Computed values

With r2SCAN, we obtain for Rb3TaO4 (Pnma) a formation energy from the elements of -2.42 eV atom⁻¹.
Calculations on Sr6Ti4IrNbV12O48 (P-1) with r2SCAN yield a formation energy from the elements of -2.86 eV atom⁻¹.
Calculations on CuScTi2S6 (P312) with r2SCAN yield a density of 3.51 g/cm3, an E_compound − E_competing phases of 50 meV/atom and a cohesion energy of 4.97 eV atom⁻¹.
With r2SCAN+U, we obtain for Ca7Cu8NiO16 (Pmm2) a net magnetic moment μ of 0.06 μ_B/atom.
Calculations on BaMgSbCl (R-3m) with HSE06 with spin-orbit coupling where it matters, at 300 K yield a HSE06 density-of-states hole mass mdh of 1.08 m₀.
Calculations on Cu on Zn's site in Zn4InAsSe4 (P1) with the study of a defect (r2SCAN+rVV10, against HSE06's band edges, with one trapped carrier's self-interaction removed) yield a defect formation energy at mid-gap under the most favorable growth conditions of 0.42 eV.
With HSE06, we obtain for AgCd2GaSe2S2 (Cm) a calculated smallest direct gap of 0.98 eV.
Calculations on OsSbS (Pbca) with r2SCAN+rVV10 yield an incompressibility of 170 GPa.
With r2SCAN, we obtain for the (21-31) surface plane of hexagonal Ta2N (P-31m) a specific surface energy of 2.82 J/m^2.
With r2SCANh, we obtain for Al3BC (P63/mmc) a calculated band gap of 1.12 eV.
With HSE06, we obtain for Gd3BiO6 (R-3) a calculated band gap of 4.21 eV.
Calculations on Ca2LaYGa2O8 (P21/m) with r2SCAN yield a mean atomic volume of 14.8 A^3/atom.
With PBEsol against the same mixture relaxed again, we obtain for Ni2IrPt2 (R-3m) (compare: mixture) a formation energy with respect to competing phases (PBEsol) of 55 meV/atom.
With r2SCAN, we obtain for Cs4Rb2MgV2PoO8 (P-3m1) a formation energy from the elements of -2.26 eV atom⁻¹.
Calculations on NaCa4Mg2ScS8 (C2/m) with r2SCAN yield a mean atomic volume of 20.9 A^3/atom.
Calculations on Na2Ge(OH)6 (R-3) with r2SCAN+rVV10 yield a mean atomic volume of 8.3 A^3/atom.
Calculations on Hf4ZnC3Bi (P21/m) with r2SCAN yield a rigidity modulus of 97 GPa and a Young's modulus of elasticity of 237 GPa.
Calculations on NiHg (Pm-3m) with r2SCAN yield a formation energy from the elements of 0.23 eV atom⁻¹.
Calculations on the (121) surface plane of Sr2SnGeO6 (I4/m) with r2SCAN yield a specific surface energy of 1.20 J/m^2.
Calculations on the (10-1) surface plane of Mg5MnO6 (C2/m) with r2SCAN+U yield a specific surface energy of 1.01 J/m^2.
Calculations on the (101) surface plane of Cs2Ba4CuZn4Ge4Si25 (I-4) with r2SCAN yield a specific surface energy of 0.85 J/m^2.
Calculations on In2Ti4N5 (P-3m1) with r2SCAN yield a mean atomic volume of 12.4 A^3/atom.
With r2SCAN, we obtain for Fe (Pmmm) a density of 7.70 g/cm3, an E_compound − E_competing phases of 72 meV/atom, a cohesion energy of 4.59 eV atom⁻¹ and a density of states at the Fermi energy of 0.69 per eV per atom. Experimentally, Fe (Im-3m) has a cohesive energy of 4.29 eV per atom (0 K). Experimentally, Fe (α, Im-3m) has a density of 7.87 g/cm³.
Calculations on Mg2Sn2AsP3 (C2) (elements: As and Sn) with r2SCAN+rVV10 yield a lowest As–Sn antisite pair formation energy of 2.37 eV.